Calculated properties

Task: estimate the RPBE result for NiSi (Pnma) (MnP-type structure, axes b < a < c, in tension along [101], other stresses relaxed) (remark: not well converged with the k-mesh, so an early peak may not be real).
Answer: true tensile stress (at 1% tensile strain) 1.53 GPa, true tensile stress (at 1.75% tensile strain) 2.69 GPa, true tensile stress (at 2.1% tensile strain) 3.25 GPa, true tensile stress (at 2.5% tensile strain) 3.66 GPa and true tensile stress (at 2.8% tensile strain) 3.70 GPa

Task: estimate the PBE0-D3(BJ) result for the gas-phase reaction AsH2(NHMe) → AsH3 + HN=CH2 (remark: not checked against measurements).
Answer: activation enthalpy at 298 K (one step) 258.7 kJ/mol and activation entropy at 298 K and 1 bar (one step) -6 J/(mol K)

Task: estimate the LDA result for the tetragonal polymorph of Hf0.5Zr0.5O2 (P42/nmc) with cerium replacing 12.5% of the host cations (in-plane cell vectors of the polar phase's (001) plane scaled by 0% biaxial strain, own orientation of lowest energy, one special quasi-random Hf14Zr14Ce4O64 cell) (remark: not checked against measurements).
Answer: shortest edge of the pseudocubic cell 5.050 Å, middle edge of the pseudocubic cell 5.052 Å and longest edge of the pseudocubic cell 5.230 Å

Task: estimate the r²SCAN+rVV10 result for perovskite CaTiO3 with 5 Zr for Ti in 8 formula units (one quasi-random cell, stress-free, space group P1, pseudocubic axes a ≤ b ≤ c) (remark: this method missed its lab check; the cell is polar, so this may be a frozen ferroelectric's response).
Answer: soft-mode frequency along a 201 cm-1, soft-mode frequency along b 81 cm-1, soft-mode frequency along c 185 cm-1, soft-mode share of the ionic permittivity along a 0.34, soft-mode share of the ionic permittivity along b 0.22 and soft-mode share of the ionic permittivity along c 0.06

Task: estimate the r²SCAN result for sigma-9 (114)[1-10] symmetric tilt grain boundary in bcc Mo containing Au (areal solute density 1/0.84 nm⁻²) (remark: only its sign was checked against measurements).
Answer: Rice-Wang change in the work of separation per solute atom (negative if embrittling) (solute at its most stable site on either fracture surface) -1.24 eV and change in the work of separation per area (solute at its most stable site on either fracture surface) -0.24 J/m²

Q: What does RPBE give for Si substituting for Ni at the Σ3 (111)[1-10] symmetric tilt grain boundary in NiAl with the CsCl structure (areal solute density 1/0.57 nm⁻²) (remark: not checked against measurements)?
A: The Rice-Wang change in the work of separation per solute atom (negative if embrittling) (solute at its most stable site on either fracture surface) is -1.14 eV.

Task: estimate the HISS + transition-state theory with r²SCAN prefactors result for H_O (one H on an O site) in amorphous In-Ga-Zn oxide with In:Ga:Zn = 3:1:1 (averaged over sites) (remark: a learned potential made the glass; not checked against measurements; in r2SCAN it would probably ionise first at some sites).
Answer: log10 of the lowest-barrier hop's rate per second (charge +1, H moves among the metals, at 100 °C) -6.6, log10 of the lowest-barrier hop's rate per second (charge +1, H moves among the metals, at 250 °C) -0.9 and log10 of the lowest-barrier hop's rate per second (charge +1, H moves among the metals, at 400 °C) 2.3

Q: What does rev-vdW-DF2 give for an adlayer of Cp on Si-terminated MnP-type RhSi(011) (axes b < a < c) (surface cell area 1.58 nm²)?
A: The work function (5.1 per nm²) is 4.24 eV and the mean Bader charge per adsorbate (5.1 per nm²) is -0.60 e.

Q: What does HSE06 on r²SCAN geometries give for an O atom (bonded to 2 Ga and 1 Zn; 2.57 Å from the defect) at an O vacancy holding one H (charge -1; as H on metal; the missing O was bonded to 1 Ga and 2 Zn; nearest metals Ga at 1.8 Å, Zn at 2.1 Å, Zn at 2.6 Å, In at 2.9 Å and Ga at 3.1 Å) in amorphous InGaZnO4 of low density (5.53 g/cm³) (remark: such values missed their lab check; a learned potential made the glass; the structure isn't a minimum in HSE06; it may ionize in a larger cell; metals trap two of the electrons, and in HSE06 such forms are almost never as stable as charge +1; includes a lasting rearrangement of the glass)?
A: The quadrupole coupling C_Q of ¹⁷O is 4.47 MHz.

Task: estimate the r²SCAN+rVV10//rev-vdW-DF2 result for atomic H adsorbed on Ru(0001) precovered with 1.9 dmpd per nm² (1.59 nm² cell, dmpd: 2,4-dimethylpentadienyl) (remark: the same calculation in rev-vdW-DF2 missed its lab check on clean surfaces; the clean surface's cell may differ in width).
Answer: change in adsorption energy from the clean surface (positive if weaker) 0.17 eV

Q: What does harmonic transition-state theory on rev-vdW-DF2 give for the formation of MoOCl2* and NH3* from MoO(NH3)Cl2* on the Mo/N-terminated (001) facet of β-phase Mo2N (remark: this method missed its lab check on barriers; the program warned about an electronic state)?
A: The log10 of the backward rate constant in s⁻¹ (300 °C, per site at unit coverages) is 7.0.

Q: What does HISS give for a carbon interstitial defect (C_i) in quartz (silicon dioxide) (P3_221) (spin magnetic moments of 0 and 1 μB in charge states +2 and +1, respectively) (remark: the same atoms are lower as another defect; one charge is never the lowest (negative U); such values missed their lab check)?
A: The relaxation energy (charge +2, from the geometry of charge +1) is 4.42 eV and the relaxation energy (charge +1, from the geometry of charge +2) is 2.42 eV.